Formula  Space group  Functional  Result
Fe$_{2}$Rb$_{3}$S$_{4}$  Pnma, #62  r2SCAN+rVV10  elastic stiffness constant C$_{44}$ 13.3 GPa; elastic stiffness constant C$_{55}$ 14.3 GPa; elastic stiffness constant C$_{66}$ 14.7 GPa
AgCu$_{3}$  Pmma, #51  r²SCAN  elastic stiffness constant C$_{11}$ 175 GPa; elastic stiffness constant C$_{12}$ 127 GPa; elastic stiffness constant C$_{13}$ 125 GPa; elastic stiffness constant C$_{22}$ 171 GPa; elastic stiffness constant C$_{23}$ 127 GPa; elastic stiffness constant C$_{33}$ 169 GPa
AgBi3Te5  C2/m  r2SCAN+rVV10  elastic stiffness constant C$_{44}$ 8.1 GPa; elastic stiffness constant C$_{55}$ 20.1 GPa; elastic stiffness constant C$_{66}$ 24.3 GPa; elastic stiffness constant C$_{15}$ 3.2 GPa; elastic stiffness constant C$_{25}$ 0.5 GPa; elastic stiffness constant C$_{35}$ 11.1 GPa
Gd$_{2}$CCl  R-3m, #166  r²SCAN  elastic stiffness constant C$_{11}$ 154 GPa; elastic stiffness constant C$_{12}$ 36.1 GPa; elastic stiffness constant C$_{13}$ 41.1 GPa; elastic stiffness constant C$_{33}$ 114 GPa; elastic stiffness constant C$_{44}$ 44.1 GPa; elastic stiffness constant C$_{14}$ 13.2 GPa
VTi$_{2}$O$_{4}$  Fdd2, #43  r2SCAN+U  elastic stiffness constant C$_{11}$ 279 GPa; elastic stiffness constant C$_{12}$ 131 GPa; elastic stiffness constant C$_{13}$ 142 GPa; elastic stiffness constant C$_{22}$ 215 GPa; elastic stiffness constant C$_{23}$ 104 GPa; elastic stiffness constant C$_{33}$ 384 GPa
Sb$_{2}$Te$_{3}$  C2/m, #12  r2SCAN+rVV10  elastic stiffness constant C$_{46}$ 15.1 GPa
GaCuPtPd  Pmmm, #47  r²SCAN  elastic stiffness constant C$_{11}$ 244 GPa; elastic stiffness constant C$_{12}$ 166 GPa; elastic stiffness constant C$_{13}$ 155 GPa; elastic stiffness constant C$_{22}$ 281 GPa; elastic stiffness constant C$_{23}$ 144 GPa; elastic stiffness constant C$_{33}$ 275 GPa
SrNiIO6  C2  r²SCAN  elastic stiffness constant C$_{11}$ 211 GPa; elastic stiffness constant C$_{12}$ 89.5 GPa; elastic stiffness constant C$_{13}$ 58.1 GPa; elastic stiffness constant C$_{22}$ 223 GPa; elastic stiffness constant C$_{23}$ 57.5 GPa; elastic stiffness constant C$_{33}$ 126 GPa